First-principles data

According to r2SCAN+rVV10, Pt adatom on free-standing graphene with a tetravacancy (one C and its three nearest neighbours removed) (where it lands) (remark: this method missed its lab check) has an out-of-plane distance from the centre plane of the sheet of 0.01 Å. At the r2SCAN+rVV10 level, Re single atom on freestanding graphene with a V6 hole (one C6 ring removed) edged by 6 substitutional N atoms (where it lands) (remark: this method missed its lab check) shows an out-of-plane distance from the centre plane of the sheet of 0.00 Å. At the r2SCAN+rVV10 level, single Ca atom on freestanding 1H-WS₂ monolayer with an S divacancy formed by removing the top and bottom S atoms of one column (at the transition state for passing through) shows an out-of-plane distance from the centre plane of the sheet of 0.00 Å, a Bader partial charge of calcium of 1.08 e, a Hirshfeld atomic spin moment, Ca of 0.00 μ_B, a total magnetisation of 0 μ_B, a shortest Ca-W distance of 2.41 Å and a shortest Ca-S distance of 2.99 Å. At the r2SCAN+rVV10 level, one Mo atom on free-standing pristine monolayer GaSe (at the transition state for passing through) (remark: the top is a crossing of two electronic states) shows an out-of-plane distance from the centre plane of the sheet of 3.86 Å, a Bader partial charge of molybdenum of 0.59 e, a shortest Mo-Ga distance of 2.65 Å, a shortest Mo-Se distance of 2.75 Å and a sheet deformation energy of 0.20 eV.